First-principles data

At the r2SCAN+rVV10 level, Na2Cd3S6 in P-4m2 shows a magnetic moment of 0.0 μB/atom. At the r2SCAN level, EuTa2S6 in P-3 shows a magnetic moment of 0.8 μB/atom. At the r2SCAN+rVV10 level, Ce2Co3P2N2 in Cmcm, No. 63 (remark: the magnetic order is undecided) shows a magnetic moment of 0.1 μB/atom. According to r2SCAN, CaLa2Fe3Ru3Ge6 in I-4m2, No. 119 has a magnetic moment of 0.0 μB/atom. According to r2SCAN, LaPd2O4 in I41/a (remark: the magnetic order is undecided) has a magnetic moment of 0.1 μB/atom. At the HSE06 level, SrLa2Re4O12 in Pmm2 shows a magnetic moment of 0.6 μB/atom. At the r2SCAN level, Sr2WO4S in C2/c, No. 15 shows a magnetic moment of 0.0 μB/atom. At the r2SCAN+rVV10 level, La2S3 in R-3c, No. 167 shows a magnetic moment of 0.0 μB/atom. According to r2SCAN+rVV10, Fe3PtB2 in Amm2, No. 38 has a magnetic moment of 0.0 μB/atom. At the r2SCAN level, MnTcO3 in Pnma shows a magnetic moment of 0.0 μB/atom. At the r2SCAN level, Cu2RuO5 in P2_1, No. 4 shows a magnetic moment of 0.0 μB/atom. At the r2SCAN level, Zr2WMn2Fe in Cmcm, No. 63 shows a magnetic moment of 0.0 μB/atom. At the r2SCAN level, SrAcFe3O7 in P2_1, No. 4 shows a magnetic moment of 0.0 μB/atom. According to r2SCAN+rVV10, Sc(AsF6)F2 in C2/m has a magnetic moment of 0.0 μB/atom. At the r2SCAN+rVV10 level, Ba4As2Te in P-4 shows a magnetic moment of 0.0 μB/atom. At the r2SCAN level, Au2GeMoO6 in P2_1/m, No. 11 shows a magnetic moment of 0.0 μB/atom. At the r2SCAN level, CaTiN2 in Pmmn shows a magnetic moment of 0.0 μB/atom. At the r2SCAN level, Ba3Sb2P4 in P2_1, No. 4 shows a magnetic moment of 0.0 μB/atom. According to r2SCAN, Fe7GaAl4 in P-3m1, No. 164 has a magnetic moment of 1.4 μB/atom. According to r2SCAN, Mn2Al9 in Cmcm has a magnetic moment of 0.0 μB/atom. At the r2SCAN+rVV10 level, NiSi2Sb in P-3 shows a magnetic moment of 0.0 μB/atom. At the r2SCAN level, CoMnN in P4/mmm, No. 123 shows a magnetic moment of 0.6 μB/atom. At the r2SCAN level, LaNiB in Pbca, No. 61 shows a magnetic moment of 0.0 μB/atom. At the r2SCAN level, TiSeF8 in P2_1/c, No. 14 shows a magnetic moment of 0.0 μB/atom.